| formula | symmetry | case | method | result |
|---|---|---|---|---|
| tetragonal Mn3O8Sr2Y | P4/mmm, tetragonal | - | r²SCAN+U | Sr root mean square displacement (1D RMSD) at 298 K 0.082 angstrom; Y root mean square displacement (1D RMSD) at 298 K 0.068 angstrom; Mn root mean square displacement (1D RMSD) at 298 K 0.060 angstrom; O root mean square displacement (1D RMSD) at 298 K 0.089 angstrom |
| hexagonal Ba3Fe2O9Pt | P6_3mc, hexagonal | temp. 600 K | r²SCAN+U | phonon frequency at 50% of cumulative κ_lat (grain size 100 nm) 61 cm⁻¹; phonon frequency at 90% of cumulative κ_lat (grain size 100 nm) 200 cm⁻¹ |